Formula & Symmetry & Case & Method & Remark & Result \\
\hline
NbWRu6Si4 & I4/mmm & under uniaxial strain of -0.5% in the [001] direction & mBEEF & - & density of states within about 0.4 eV of the Fermi level 0.434 states/eV per atom; energy relative to the unstrained cell 0.333 meV/atom; uniaxial stress, positive in tension -1.766 GPa \\
Mg6SeTe5 & R3 & - & vdW-DF3-opt2 & - & energy of formation -0.98 eV/atom \\
W2V2Si3Ge & Pm & - & PET-OMAD-S (machine-learned potential) & - & volume 14.1 Å³/atom \\
MgZnO2 & R-3m & - & DFT-r2SCAN & - & mean lattice thermal conductivity at 300 K 12.38 W/(m K); lattice thermal conductivity across the c axis at 300 K 13.25 W/(m K); lattice thermal conductivity along the c axis at 300 K 10.63 W/(m K); mean lattice thermal conductivity at 300 K with a single isotope of each element 12.74 W/(m K) \\
InGaP2O8 & C2 & - & PBE0 & - & calculated band gap 6.45 eV \\
L12 Ni3Pd & - & - & MACE-MPA-0 (machine-learned potential) & - & energy of formation 0.04 eV/atom \\
BaLa2Ag & P4mm & - & DFT-HSE06 & - & lowest optical phonon at the zone centre (negative if imaginary) 44.94 cm⁻¹ \\
BaRuFeSe6 & P312 & - & DFT-r2SCAN & doubtful: it relaxed to a cell whose proportions differ from the given one's by over 8%; without LO-TO splitting & top optical phonon 275 cm-1 \\
NiFe2ZnN & P4/mmm & - & DFT-r2SCAN & - & energy of formation -0.11 eV/atom \\
AlB5P5As & Pm & -1% uniaxial strain along [010] & DFT-r2SCAN & - & volume 13.3 Å³/atom \\
Zr3Ga & P6_3/mmc & - & DFT-r2SCAN & - & lowest optical phonon at the zone centre (negative if imaginary) 87.88 cm⁻¹ \\
VHf2S2Se4 & C2 & on the lattice of SnHf2S2Se4 & r²SCAN+rVV10 & - & mean distance to the nearest neighbour 2.538 Å; mean distance from the V site to its 6 nearest neighbours 2.546 Å \\
LaAl4AgS8 & R3m & - & DFT-HSE06 & - & mean electron mass 0.35 m_e \\
TaMo5 & Cmmm & (001)-plane biaxial strain: +1% & DFT-r2SCAN & - & volume 16.1 Å³/atom \\
Mg4LaCd & P4/mmm & - & MACE-MPA-0 (machine-learned potential) & - & elastic constant C44 29.82 GPa; Poisson's ratio (Hill average) 0.322 \\
Ti4TaCu3 & P4/mmm & - & DFT-r2SCAN & without LO-TO splitting & top optical phonon 235 cm-1 \\